Simulation summary

indium bismuthide (InBi) (P4/nmm), zirconium replacing indium (Zr(In)), site fraction 1/16
functional: SOGGA
average DOS within approximately ±0.4 eV of the Fermi level: 0.466 states/eV per atom

C15 TaV2, gallium replacing vanadium (Ga(V)), site fraction 1/16
functional: DFT-HSE06
average DOS within approximately ±0.4 eV of the Fermi level: 0.608 states/eV per atom

V3Al2C (P4_132)
functional: DFT-HSE06
average DOS within approximately ±0.4 eV of the Fermi level: 0.369 states/eV per atom

1T'-tantalum ditelluride, titanium replacing tantalum (Ti(Ta)) (site 1 of 2), site fraction 1/9
functional: rev-vdW-DF2
average DOS within approximately ±0.4 eV of the Fermi level: 0.489 states/eV per atom

FePtPdNi5 (Pmmm)
functional: DFT-PBEsol
average DOS within approximately ±0.4 eV of the Fermi level: 1.202 states/eV per atom
DOS spin polarization near E_F: -49.13 %
maximum site-projected spin moment: 2.954 μB

WFe2Ni (P4/mmm), Al substituting for Fe, 1 in 16
functional: DFT-r2SCAN
average DOS within approximately ±0.4 eV of the Fermi level: 0.723 states/eV per atom
DOS spin polarization near E_F: 10.17 %
net spin magnetization integrated over the cell: 15.06 μB
maximum site-projected spin moment: 2.214 μB

Ba3LaO4 (Pmn2_1)
functional: DFT-PBEsol
average DOS within approximately ±0.4 eV of the Fermi level: 0.443 states/eV per atom

Sc6Fe3Zn3B2C (C2/m)
functional: DFT-PBEsol
average DOS within approximately ±0.4 eV of the Fermi level: 0.656 states/eV per atom
maximum site-projected spin moment: 0.214 μB